First-principles data

- a-GaZnO (Ga:Zn = 2:1), O atom (neighbours Ga at 1.83 Å (which has 4 O), Ga at 1.86 Å (3 O), Zn at 2.09 Å (5 O); 3.73 Å from the defect) at an O vacancy holding one H (charge 0; as H on metal; the missing O was bonded to 2 Ga and 1 Zn; nearest metals Ga at 1.8 Å, Ga at 2.0 Å, Zn at 2.4 Å, Ga at 3.6 Å and Ga at 3.6 Å): HSE06 on r2SCAN geometries (remark: a learned potential made the glass; it may ionize in a larger cell; this form is never the stable one in HSE06) spin-up minus spin-down s-electron count in the atomic PAW sphere 0.010 electrons, on-site p spin magnetisation within the PAW radius 0.055 electrons
- In-Ga-Zn oxide (amorphous, 1:3:6 metal atomic ratio), O atom (neighbours Zn at 1.92 Å (which has 3 O), Zn at 1.99 Å (3 O), Zn at 2.01 Å (4 O), Zn at 2.09 Å (4 O); 2.86 Å from the defect) at an O vacancy holding one H (charge -1; as H on metal; the missing O was bonded to 1 Ga and 2 Zn; nearest metals Ga at 1.8 Å, Zn at 1.9 Å, Zn at 2.5 Å, Ga at 2.9 Å and Zn at 3.4 Å): HSE06 on r2SCAN geometries (remark: such values missed their lab check; a learned potential made the glass; it may ionize in a larger cell; metals trap two of the electrons, and in HSE06 such forms are almost never as stable as charge +1) ¹⁷O quadrupolar coupling constant C_Q -3.47 MHz, asymmetry parameter η of the electric field gradient tensor 0.16
- Zn4SeS3 (P-43m), Ag_{Zn} defect, ordered alloy: HSE06 emission bandwidth at 300 K for electron capture by a center of charge 0 0.28 eV
- the reaction SiH2I2* → SiHI2* + H* on Si-terminated tetragonal MoSi2(112) precovered with 14.5 F per nm², 1.24 nm² cell: RPBE//rev-vdW-DF2 (remark: the surface itself rearranges; an adsorbed state may be short-lived; the layer has a lower arrangement that the search missed; the layer rearranges into a higher form than its reference, and a lower one may exist; may include a further rebuilding of the surface; the reactant is unbound in this method, so this means little) ETS − EIS, with the adsorbed reactant as initial state 2.17 eV
- monoclinic hafnium oxide, W_{Hf}–Sc_{Hf} pair, charge +1, atom: O with 1 W at 1.86 Å, 1 Hf at 2.18 Å and 1 Sc at 2.30 Å, 1.9 Å from the defect: HSE06 ΔSCF on r2SCAN geometries (remark: such values missed their lab check) O 1s binding energy shift with respect to the corresponding site in the pristine bulk 0.87 eV, O 1s core-level shift with respect to the site-averaged pristine bulk value 0.61 eV
- Mg diffusion in fcc Cu along the Σ3 (111) symmetric tilt grain boundary with tilt axis [1-10]: RPBE (remark: the same calculation in r2SCAN missed its lab check) E_seg relative to the most stable bulk Cu site (negative = bound) 0.00 eV
- gas-phase oxidative addition NbCp(CO)3 + SiH2Cl2 → Nb(SiH2Cl)CpCl(CO)3: ωB97M-V//ωB97X-D3(BJ) κ_Eck at 100 °C for the highest-lying TS 1, κ_Eck at 200 °C for the highest-lying TS 1, κ_Eck at 300 °C for the highest-lying TS 1, κ_Eck at 400 °C for the highest-lying TS 1
- corundum (alumina), Va_{Al}–Ga_{Al} pair, charge -1, spin 1, about C1 symmetry, nucleus: O with 4 Al at 1.86 to 2.01 Å, 2.5 Å from the atom with the most spin: r2SCAN on HSE06 geometries (remark: the sign means little, as η is near 1) ¹⁷O quadrupolar coupling constant CQ -0.89 MHz
- clean Ta(110) single-crystal surface, ordered monolayer of the amine C8H19N (R-NH2 → RNH2*, R = octyl), 4.35 molecules per square nanometre, with 1 in the computational cell: BEEF-vdW on rev-vdW-DF2 geometries (remark: not checked against measurements) monolayer formation energy per molecule from the uncoated substrate and the vapor (negative values favorable) -1.30 eV, work function of the bare surface 5.01 eV
- low-density non-crystalline InGaZnO4 (mass density 5.24 g/cm³), In atom (neighbours O at 2.02, 2.11, 2.11 and 2.19 Å; nearest metal Ga at 3.12 Å; 1.82 Å from the defect) at an O vacancy with one H 4.1 Å away (charge 0; as H on metal; the missing O was bonded to 2 In and 1 Zn; the metals nearest to the vacant site are In at 1.8 Å, In at 1.9 Å, Zn at 2.2 Å, Zn at 2.5 Å and In at 3.5 Å): r2SCAN (remark: not checked against measurements; a learned potential made the glass; this method's Ga and In couplings were 30 to 70% too small in two measured radicals; the isotropic part lacks core polarization; this form is never the stable one in HSE06) ¹¹⁵In isotropic hyperfine coupling constant 597 MHz, ¹¹⁵In A-tensor principal value (smallest by absolute value) 552 MHz, A_mid(¹¹⁵In) (hyperfine principal value of intermediate magnitude) 558 MHz, principal ¹¹⁵In hyperfine coupling constant of greatest magnitude 681 MHz
- O vacancy with 2 H atoms added near the interface between amorphous SiO2 and monolayer MoS2, depth in a-SiO2 = 1.8 Å, relative to interface 1: HSE06+D3(BJ) (remark: one site in one model; the passivant doesn't stay bonded at the defect) net spin magnetic moment in charge state +2 0.00 Bohr magnetons
- dimolybdenum carbide (Pbcn), ζ-Fe2N-type structure (a < c < b), uniaxial tension along [100], other stresses relaxed: r2SCAN (remark: this method missed its lab check) ideal tensile strength (ITS, first local maximum in true stress) 23.7 GPa, normalised ideal strength σid/E 0.072
- bare rutile SnO2(110), band of the symmetric Mo-O stretch of O bonded to Mo and two Sn (one mode per cell) at the reacting site after the step MoO2Cl2 → MoO2Cl* + Cl*, 1.3 nm² cell: r2SCAN+rVV10 (remark: not checked against measurements; the product may have lower forms) IR intensity per cell from the dynamic dipole normal to the surface 52 km/mol
- In3AlAs4 (P-43m), vanadium (V, which isn't a vacancy) on Al's site, an ordered alloy: DD-RSH-CAM (remark: spin-orbit coupling matters here, and is left out; less sure for a partly filled d or f shell; this method missed its lab check) acceptor ionization energy (0/-) 1.02 eV, acceptor level (0/-) below Ec 0.13 eV
- baddeleyite (zirconia), H_{i}–Ta_{Zr} pair, charge +1, spin 1/2, about C1 symmetry, nucleus: Zr with 7 O at 2.05 to 2.25 Å, 3.4 Å from the atom with the most spin: DD-PBE0 on HSE06 geometries (remark: hardly checked against measurements for such a metal; this charge is never the stable one; the isotropic part lacks core polarization) b(⁹¹Zr) (axial hf coupling, A∥ = a + 2b) 0.56 MHz
- zirconium disilicide (Cmcm), C_{i} diffusion, highest saddle point for 1D diffusion parallel to [001], C adjacent to 2 Si and 1 Zr, host Si moved off lattice positions: r2SCAN shortest C-Si interatomic distance 1.76 Å, shortest C-Zr interatomic distance 2.08 Å, off-centre distance of carbon from the closest ideal silicon site (vacated) 1.12 Å, jump length λ of the carbon atom 1.13 Å
- transition state of the gas-phase silylation Ru(CH2CHCH2)2(cod) + Si2H6 → Ru(CH2CHCH2)(SiH3)(cod) + SiH3CH2CHCH2, singlet path; cod: 1,5-cyclooctadiene: ωB97X-D3(BJ) d(Si–C) of the forming bond 1.92 Å, Mayer bond index for the forming Si-C bond 0.99
- individual In atom on the (100) surface of Ag: r2SCAN+rVV10 ΔE for adatom–surface atom exchange 0.222 eV
- H-terminated Si(111) (one H per surface Si atom), etch step (*Si)SiI3 + HI(g) → *SiH + SiI4(g) (HI breaking the last Si-Si back bond; once the site has reacted with 2 HI), 1.15 nm² surface cell: rev-vdW-DF2//r2SCAN+rVV10 (remark: not checked against measurements; a better way to the gas may need less; may include the relief of strain in an etched pit; other bonds change too; the product probably lies well above its usual form) desorption energy E_des of the volatile product 0.59 eV
- reaction Mo((CH3)3CN)2(N(CH3)2)2* → Mo(CH3C(CH2)(CH3)N)((CH3)3CN)(N(CH3)2)2* + H* on Mo(321) precovered with 1.8 (CH3)3CN per nm², surface cell area 1.67 nm²: rev-vdW-DF2 (remark: this method missed its lab check on clean surfaces' barriers; it may split as it lands) ETS − EIS, with the adsorbed reactant as initial state 0.55 eV
- amorphous As2Se3, one H2O molecule, at one cell's lowest site, centred 3.11 Å from the nearest atom of the undisturbed glass, closest contact H to Se 2.57 Å, at rest: r2SCAN+rVV10 (remark: a learned potential made the glass) atoms-in-molecules (AIM) net molecular charge -0.04 e, bond length (maximum over the molecule's bonds) 0.975 Å, max. atomic displ. (host atoms) 0.51 Å, glass deformation energy E_def 0.05 eV
- amorphous In-Ga-Zn oxide (In:Ga:Zn = 2:1:1), Zn atom (bonded to 4 O; to 5 O without the defect; 2.46 Å from the defect) at interstitial H (charge +1; as a hydroxyl; nearest metals Zn at 2.5 Å, In at 2.5 Å, Ga at 2.7 Å, In at 2.7 Å and In at 2.9 Å): LAK on r2SCAN geometries (remark: such values missed their lab check; a learned potential made the glass; includes a lasting rearrangement of the glass) ⁶⁷Zn quadrupolar coupling constant C_Q -11.6 MHz
- magnesium at the coherent heterophase boundary joining the (111) plane of iridium to the (0001) plane of ruthenium, interfacial solute density of one atom per 0.77 nm², 1:1 surface cells in coincidence at 0°, ruthenium layer strained by 0.5% and 0.5%: r2SCAN (remark: not checked against measurements; an idealized interface, with no sites tried inside the Ru; the conductor would break within itself first) free-surface segregation energy in iridium, solute on the Ir fracture surface, referenced to a bulk substitutional site (negative if bound) -0.71 eV
- first saddle point along the reaction coordinate for Si–Ge cleavage by HF2⁻ in water (SiGe modeled as a Si(GeH3)(OH)2-GeH3 cluster), 4 further explicit waters, etchant at 1 mol/L, associative path; at this point: Si-F forms: ωB97M-V/SMD//B3LYP-D4 WBI(Si–Ge_leaving) 0.88, IAO charge on the central Si atom 1.21 e, IAO atomic charge on the departing Ge atom 0.14 e, Wiberg bond order of the Si–F bond being formed 0.23